Q: What does GGA-PBEsol give for monoclinic ThCaLi2Te4 (P2/m) (remark: doubtful)?
A: The average high-frequency dielectric constant is 8.309 and the long-wavelength refractive index n∞ averaged over polarisation directions is 2.882.

Task: estimate the r²SCAN result for monoclinic LaCO (C2/m).
Answer: average high-frequency dielectric constant 4.338 and long-wavelength refractive index n∞ averaged over polarisation directions 2.083

Task: estimate the r²SCAN result for monoclinic ZrRb2Cl2Br4 (C2/m) (ε = +2% along [010], all other strain components zero).
Answer: average high-frequency dielectric constant 3.100 and long-wavelength refractive index n∞ averaged over polarisation directions 1.761

Task: estimate the r²SCAN result for triclinic GaScZnSeS2Te (P1).
Answer: average high-frequency dielectric constant 6.214 and long-wavelength refractive index n∞ averaged over polarisation directions 2.493

Task: estimate the GGA-PBEsol result for Sc3In3GaN7 (R3m) (-1% biaxial strain in the (0001) plane) (remark: doubtful).
Answer: average high-frequency dielectric constant 10.17 and long-wavelength refractive index n∞ averaged over polarisation directions 3.188

Task: estimate the GGA-PBEsol result for cubic BiAuCaBa (F-43m) (remark: doubtful).
Answer: average high-frequency dielectric constant 34.50 and long-wavelength refractive index n∞ averaged over polarisation directions 5.874

Q: What does r²SCAN give for rhombohedral W2SrBa2O9 (R-3m)?
A: The average high-frequency dielectric constant is 4.452, the long-wavelength refractive index n∞ averaged over polarisation directions is 2.110 and the extraordinary minus ordinary refractive index is -0.127.

Task: estimate the GGA-PBEsol result for tetragonal Al2GeSe (I-42d) (biaxially strained by +1% in the (001) plane) (remark: doubtful).
Answer: average high-frequency dielectric constant 11.11 and long-wavelength refractive index n∞ averaged over polarisation directions 3.332

Task: estimate the r²SCAN result for La2AlInO6 (R-3).
Answer: average high-frequency dielectric constant 4.422, long-wavelength refractive index n∞ averaged over polarisation directions 2.103 and extraordinary minus ordinary refractive index -0.075

Task: estimate the r²SCAN result for Li2ZrF6 (P-31m).
Answer: average high-frequency dielectric constant 2.267, long-wavelength refractive index n∞ averaged over polarisation directions 1.506 and extraordinary minus ordinary refractive index 0.009

Q: What does r²SCAN give for hexagonal RbBrF2 (P63/mmc)?
A: The average high-frequency dielectric constant is 2.110, the long-wavelength refractive index n∞ averaged over polarisation directions is 1.453 and the extraordinary minus ordinary refractive index is 0.202.

Q: What does AK13 give for Sr4SiGeO8 (F222)?
A: The average high-frequency dielectric constant is 2.773 and the long-wavelength refractive index n∞ averaged over polarisation directions is 1.665.

Task: estimate the GGA-PBEsol result for triclinic Ru3As10P2 (P-1) (remark: doubtful).
Answer: average high-frequency dielectric constant 23.20 and long-wavelength refractive index n∞ averaged over polarisation directions 4.817

Q: What does r2SCAN+D3(BJ) give for rhombohedral W2Sr3O9 (R-3m)?
A: The average high-frequency dielectric constant is 4.415, the long-wavelength refractive index n∞ averaged over polarisation directions is 2.101 and the extraordinary minus ordinary refractive index is -0.114.

Q: What does GGA-PBEsol give for triclinic MgCa3As2N6 (P1)?
A: The average high-frequency dielectric constant is 5.031 and the long-wavelength refractive index n∞ averaged over polarisation directions is 2.243.

Task: estimate the r2SCAN+D3(BJ) result for Mg2ZnCdO4 (I-4).
Answer: average high-frequency dielectric constant 3.670, long-wavelength refractive index n∞ averaged over polarisation directions 1.916 and extraordinary minus ordinary refractive index 0.009

Q: What does GGA-PBEsol give for rhombohedral InAcSe2 (R-3m) (remark: doubtful)?
A: The average high-frequency dielectric constant is 8.551 and the long-wavelength refractive index n∞ averaged over polarisation directions is 2.924.

Q: What does r2SCAN+D3(BJ)-ATM give for cubic Ca2Br3F (Pn-3m)?
A: The average high-frequency dielectric constant is 3.106, the long-wavelength refractive index n∞ averaged over polarisation directions is 1.762 and the extraordinary minus ordinary refractive index is 0.000.

Q: What does r²SCAN give for orthorhombic MgSr2Se3 (Immm)?
A: The average high-frequency dielectric constant is 5.137 and the long-wavelength refractive index n∞ averaged over polarisation directions is 2.267.

Task: estimate the r2SCAN+D3(BJ) result for AcHgO6I (P312) (+1.5% biaxial strain in the (0001) plane).
Answer: average high-frequency dielectric constant 3.887, long-wavelength refractive index n∞ averaged over polarisation directions 1.972 and extraordinary minus ordinary refractive index -0.171

Task: estimate the EV93 result for orthorhombic LiNaTe (Pnma).
Answer: average high-frequency dielectric constant 5.097 and long-wavelength refractive index n∞ averaged over polarisation directions 2.258

Task: estimate the r2SCAN+D3(BJ)-ATM result for K2NaAgO2 (P-4m2) (remark: doubtful).
Answer: average high-frequency dielectric constant 3.897 and long-wavelength refractive index n∞ averaged over polarisation directions 1.974

Q: What does GGA-PBEsol give for tetragonal InLiO2 (I-42d)?
A: The average high-frequency dielectric constant is 4.137, the long-wavelength refractive index n∞ averaged over polarisation directions is 2.034 and the extraordinary minus ordinary refractive index is 0.042.

Q: What does GGA-PBEsol give for orthorhombic SnBePAs (I212121) (remark: doubtful)?
A: The average high-frequency dielectric constant is 12.44 and the long-wavelength refractive index n∞ averaged over polarisation directions is 3.527.

Task: estimate the GGA-PBEsol result for rhombohedral BaNa4Sb2 (R-3m) (remark: doubtful).
Answer: average high-frequency dielectric constant 9.939 and long-wavelength refractive index n∞ averaged over polarisation directions 3.153

Q: What does r2SCAN+D3(BJ) give for MgZn7O8 (P3m1) (+3% biaxial strain in the (0001) plane, other dimensions held)?
A: The average high-frequency dielectric constant is 4.146 and the long-wavelength refractive index n∞ averaged over polarisation directions is 2.036.

Q: What does AM05 give for orthorhombic PdRb2F2Cl2 (Pmm2)?
A: The average high-frequency dielectric constant is 2.584 and the long-wavelength refractive index n∞ averaged over polarisation directions is 1.607.

Q: What does r2SCAN+D3(BJ)-ATM give for orthorhombic Bi2OSe2 (Cmc21)?
A: The average high-frequency dielectric constant is 11.86 and the long-wavelength refractive index n∞ averaged over polarisation directions is 3.444.

Task: estimate the HLE16 result for monoclinic Ga2In2SeS3 (Pm) (remark: doubtful).
Answer: average high-frequency dielectric constant 5.553 and long-wavelength refractive index n∞ averaged over polarisation directions 2.357

Q: What does HLE16 give for monoclinic NbHfAgO5 (C2/c) (in the AgHfVO5 lattice)?
A: The average high-frequency dielectric constant is 3.861 and the long-wavelength refractive index n∞ averaged over polarisation directions is 1.965.

Q: What does DFT-LDA give for tetragonal Sr3AsClBr2 (P4/mmm)?
A: The average high-frequency dielectric constant is 4.865, the long-wavelength refractive index n∞ averaged over polarisation directions is 2.206 and the lowest optical phonon frequency at Γ (imaginary shown as negative) is 10.10 cm^-1.

Task: estimate the r²SCAN result for NaIn2GaF6 (Fm-3m).
Answer: average high-frequency dielectric constant 3.292, long-wavelength refractive index n∞ averaged over polarisation directions 1.814 and extraordinary minus ordinary refractive index 0.000